Calculated properties

Compound, Symmetry, System, Functional, Remark, Result
ZrC, Fm-3m, "iridium impurity atoms dissolved, element-rich limits at μi = μi(pure element) or where a vacancy formation energy reaches zero, other compounds neglected", optB86b-vdW on r2SCAN geometries, the same calculation in r2SCAN missed its lab check; this route is in doubt, "Zr-rich equilibrium activation enthalpy of diffusion via V_Zr, with its most stable site as the zero of energy 10.86 eV; equilibrium activation energy for diffusion by the Zr vacancy mechanism, relative to its most stable site (C-rich limit) 9.67 eV"
ZrSi2, Cmcm, "palladium impurity atoms dissolved, element-rich limits at μi = μi(pure element) or where a vacancy formation energy reaches zero, other compounds neglected", DFT (r2SCAN), this method missed its lab check, "Zr-rich equilibrium activation enthalpy of diffusion via V_Zr, with its most stable site as the zero of energy 10.35 eV; equilibrium activation energy for diffusion by the Si vacancy mechanism, relative to its most stable site (Zr-rich limit) 1.68 eV; equilibrium activation energy for diffusion by the Zr vacancy mechanism, relative to its most stable site (Si-rich limit) 6.39 eV; Si-rich equilibrium activation enthalpy of diffusion via V_Si, with its most stable site as the zero of energy 2.47 eV"